First-principles data

CoRuO4 (P21/c); r2SCAN+U; Co 3d PDOS per atom integrated over occupied states 6.8; normalized first moment of the occupied Co 3d projected density of states about the VBM -5.09 eV; Ru 4d PDOS per atom integrated over occupied states 5.6; normalized first moment of the occupied Ru 4d projected density of states about the VBM -4.45 eV; O 2p PDOS per atom integrated over occupied states 4.9; normalized first moment of the occupied O 2p projected density of states about the VBM -3.80 eV
gadolinium bismuth tin oxide (Gd3BiSn4O14) (R-3m, No. 166); DFT (r2SCAN); Bi 6p PDOS per atom integrated over occupied states 1.2; normalized first moment of the occupied Bi 6p projected density of states about the VBM -3.50 eV; Sn 5s PDOS per atom integrated over occupied states 0.7; normalized first moment of the occupied Sn 5s projected density of states about the VBM -6.22 eV; Sn 5p PDOS per atom integrated over occupied states 0.9; normalized first moment of the occupied Sn 5p projected density of states about the VBM -3.67 eV
Y4SiPTe2 (P2/m, No. 10); r2SCAN+rVV10; Y 4d PDOS per atom integrated over occupied states 2.0; Si 3p PDOS per atom integrated over occupied states 3.3; centroid of the occupied Si 3p PDOS (EF = 0) -1.84 eV; P 3p PDOS per atom integrated over occupied states 4.0; centroid of the occupied P 3p PDOS (EF = 0) -3.18 eV; Te 5s PDOS per atom integrated over occupied states 1.6
Ra3HfSn2O9 (P-3m1); DFT (r2SCAN); Hf 5d PDOS per atom integrated over occupied states 1.8; normalized first moment of the occupied Hf 5d projected density of states about the VBM -2.68 eV; Sn 5s PDOS per atom integrated over occupied states 0.6; normalized first moment of the occupied Sn 5s projected density of states about the VBM -6.33 eV; Sn 5p PDOS per atom integrated over occupied states 0.9; normalized first moment of the occupied Sn 5p projected density of states about the VBM -3.68 eV
intermetallic Rh2Zn2Ga (P4/mbm, No. 127); DFT (r2SCAN); Rh 4d PDOS per atom integrated over occupied states 8.7; centroid of the occupied Rh 4d PDOS (EF = 0) -2.73 eV; Zn 3d PDOS per atom integrated over occupied states 10; centroid of the occupied Zn 3d PDOS (EF = 0) -7.30 eV; Ga 4s PDOS per atom integrated over occupied states 1.3; centroid of the occupied Ga 4s PDOS (EF = 0) -7.13 eV
tungsten ruthenium boride (W2RuB2) (P4/mnc, No. 128); DFT (r2SCAN); W 5d PDOS per atom integrated over occupied states 4.8; centroid of the occupied W 5d PDOS (EF = 0) -3.89 eV; Ru 4d PDOS per atom integrated over occupied states 7.1; centroid of the occupied Ru 4d PDOS (EF = 0) -3.57 eV; B 2p PDOS per atom integrated over occupied states 2.6; centroid of the occupied B 2p PDOS (EF = 0) -5.15 eV
barium copper germanide (BaCuGe2) (R-3m, No. 166); DFT (r2SCAN); Ge 4p PDOS per atom integrated over occupied states 3.2; centroid of the occupied Ge 4p PDOS (EF = 0) -3.16 eV
K6VP4 (P63mc); r2SCAN+rVV10; K 3p PDOS per atom integrated over occupied states 6.0; centroid of the occupied K 3p PDOS (EF = 0) -14.43 eV; V 3d PDOS per atom integrated over occupied states 3.8; centroid of the occupied V 3d PDOS (EF = 0) -1.70 eV; P 3p PDOS per atom integrated over occupied states 4.3; centroid of the occupied P 3p PDOS (EF = 0) -1.37 eV
Zr2Pd2AlSb (I-42d); DFT (r2SCAN); Zr 4d PDOS per atom integrated over occupied states 3.0; normalized first moment of the occupied Zr 4d projected density of states about the VBM -1.99 eV; Pd 4d PDOS per atom integrated over occupied states 9.1; normalized first moment of the occupied Pd 4d projected density of states about the VBM -3.89 eV; Al 3p PDOS per atom integrated over occupied states 2.5; normalized first moment of the occupied Al 3p projected density of states about the VBM -1.70 eV
scandium indium antimonide (Sc2InSb) (I-4m2, No. 119); DFT (r2SCAN); Sb 5s PDOS per atom integrated over occupied states 1.6; centroid of the occupied Sb 5s PDOS (EF = 0) -9.96 eV; Sb 5p PDOS per atom integrated over occupied states 3.7; centroid of the occupied Sb 5p PDOS (EF = 0) -3.42 eV
PdSiP (C2/m, No. 12); DFT (r2SCAN); Pd 4d PDOS per atom integrated over occupied states 9.3; centroid of the occupied Pd 4d PDOS (EF = 0) -3.33 eV; Si 3p PDOS per atom integrated over occupied states 2.5; P 3p PDOS per atom integrated over occupied states 3.7; centroid of the occupied P 3p PDOS (EF = 0) -4.47 eV
intermetallic Ir2PdSn4 (R-3m, No. 166); DFT (r2SCAN); Ir 5d PDOS per atom integrated over occupied states 8.2; centroid of the occupied Ir 5d PDOS (EF = 0) -2.73 eV; Pd 4d PDOS per atom integrated over occupied states 9.3; centroid of the occupied Pd 4d PDOS (EF = 0) -3.31 eV; Sn 5s PDOS per atom integrated over occupied states 1.4; centroid of the occupied Sn 5s PDOS (EF = 0) -7.65 eV
CaGeIrO5 (C2/c); DFT (r2SCAN); Ge 4s PDOS per atom integrated over occupied states 0.5; normalized first moment of the occupied Ge 4s projected density of states about the VBM -8.84 eV; Ge 4p PDOS per atom integrated over occupied states 1.0; normalized first moment of the occupied Ge 4p projected density of states about the VBM -5.89 eV; Ir 5d PDOS per atom integrated over occupied states 6.7; normalized first moment of the occupied Ir 5d projected density of states about the VBM -3.19 eV
BaMgS2 (P4/nmm); r2SCAN+rVV10; Ba 5p PDOS per atom integrated over occupied states 6.0; normalized first moment of the occupied Ba 5p projected density of states about the VBM -12.65 eV; S 3p PDOS per atom integrated over occupied states 5.5; normalized first moment of the occupied S 3p projected density of states about the VBM -1.91 eV
FeRu2Rh9 (P4/mmm); DFT (r2SCAN); Fe 3d PDOS per atom integrated over occupied states 6.4; centroid of the occupied Fe 3d PDOS (EF = 0) -3.69 eV; Ru 4d PDOS per atom integrated over occupied states 7.1; centroid of the occupied Ru 4d PDOS (EF = 0) -3.06 eV; Rh 4d PDOS per atom integrated over occupied states 8.2; centroid of the occupied Rh 4d PDOS (EF = 0) -3.18 eV
intermetallic Zn2Ga (Fd-3m, No. 227); DFT (r2SCAN); Zn 3d PDOS per atom integrated over occupied states 10; centroid of the occupied Zn 3d PDOS (EF = 0) -8.11 eV; Ga 4s PDOS per atom integrated over occupied states 1.6; centroid of the occupied Ga 4s PDOS (EF = 0) -5.49 eV; Ga 4p PDOS per atom integrated over occupied states 2.6; centroid of the occupied Ga 4p PDOS (EF = 0) -4.03 eV
Cr(NH3)F3 (Aem2); r2SCAN+U+rVV10; F 2p PDOS per atom integrated over occupied states 5.6; normalized first moment of the occupied F 2p projected density of states about the VBM -3.55 eV
intermetallic ZrAu6In (Pmm2, No. 25); DFT (r2SCAN); In 5p PDOS per atom integrated over occupied states 2.5; centroid of the occupied In 5p PDOS (EF = 0) -4.34 eV
La6RuIn2 (P-62m); DFT (r2SCAN); In 5s PDOS per atom integrated over occupied states 1.2; centroid of the occupied In 5s PDOS (EF = 0) -5.23 eV; In 5p PDOS per atom integrated over occupied states 2.1; centroid of the occupied In 5p PDOS (EF = 0) -1.20 eV
platinum gold telluride (PtAuTe4) (C2/m, No. 12); r2SCAN+rVV10; Pt 5d PDOS per atom integrated over occupied states 8.8; centroid of the occupied Pt 5d PDOS (EF = 0) -4.19 eV; Au 5d PDOS per atom integrated over occupied states 9.5; centroid of the occupied Au 5d PDOS (EF = 0) -5.03 eV; Te 5s PDOS per atom integrated over occupied states 1.9; centroid of the occupied Te 5s PDOS (EF = 0) -11.84 eV
indium tin fluoride (In2Sn3F8) (C2/c, No. 15); r2SCAN+rVV10; Sn 5p PDOS per atom integrated over occupied states 1.0; normalized first moment of the occupied Sn 5p projected density of states about the VBM -3.62 eV; F 2p PDOS per atom integrated over occupied states 5.6; normalized first moment of the occupied F 2p projected density of states about the VBM -4.60 eV
thallium palladium fluoride (TlPd2F5) (Imma, No. 74); DFT (r2SCAN); Tl 6s PDOS per atom integrated over occupied states 1.9; normalized first moment of the occupied Tl 6s projected density of states about the VBM -3.64 eV; Tl 6p PDOS per atom integrated over occupied states 0.3; normalized first moment of the occupied Tl 6p projected density of states about the VBM -4.82 eV; Pd 4d PDOS per atom integrated over occupied states 8.4; normalized first moment of the occupied Pd 4d projected density of states about the VBM -2.51 eV
barium palladium germanide (BaPdGe2) (Cmcm, No. 63); DFT (r2SCAN); Ba 5p PDOS per atom integrated over occupied states 6.0; centroid of the occupied Ba 5p PDOS (EF = 0) -13.26 eV; Pd 4d PDOS per atom integrated over occupied states 9.3; centroid of the occupied Pd 4d PDOS (EF = 0) -3.34 eV; Ge 4s PDOS per atom integrated over occupied states 1.6; centroid of the occupied Ge 4s PDOS (EF = 0) -8.23 eV
titanium indium phosphide (Ti6In2P) (P-62m, No. 189); DFT (r2SCAN); P 3p PDOS per atom integrated over occupied states 3.8; centroid of the occupied P 3p PDOS (EF = 0) -4.45 eV